First-principles data

SiCl4 on the hydroxylated (-111) facet of monoclinic-phase HfO2 bearing both terminal (2.3 nm⁻²) and bridging (2.3 nm⁻²) OH, coverage 0.76 per nm², intact by r2SCAN+rVV10 (remark: at best metastable, as a reacted form is lower in r2SCAN+rVV10) => shortest bond from adsorbate Cl to surface Hf 2.70 Å, shortest bond from adsorbate Si to surface O 1.70 Å, shortest hydrogen bond (O-H···Cl, from the surface's H to the acceptor) 2.22 Å, largest change in Si-Cl bond length on adsorption 0.237 Å